R8 Sn (R-3) by PBEsol+D3(BJ) (remark: doubtful: it includes the strain energy of another functional's geometry) -> relative energy (diamond lattice taken as zero) 2.60 meV per atom